Calculated properties

| formula | symmetry | case | functional | result |
|---|---|---|---|---|
| CsF₅RbSb | Amm2 | -0.8% biaxial strain in the (100) plane | PBEsol | strain-induced change in total energy 0.199 meV/atom; average in-plane stress (tensile positive) -0.199 GPa |
| Be₄HgS₅ | I-4m2 | -3% uniaxial strain along [110], other dimensions held | r2SCAN | strain-induced change in total energy 6.253 meV/atom; axial stress under uniaxial loading (tensile positive) -4.139 GPa |
| Cs₂F₄Sr | I4/mmm | +0.5% biaxial strain in the (001) plane | r2SCAN+rVV10+SOC | strain-induced change in total energy 0.285 meV/atom; average in-plane stress (tensile positive) 0.389 GPa |
| wurtzite beryllium sulfide | P6₃mc | +1.5% biaxial strain in the (11-20) plane, other dimensions held | SevenNet-l3i5+D3(BJ) (machine-learned potential) | strain-induced change in total energy 4.594 meV/atom; average in-plane stress (tensile positive) 3.391 GPa |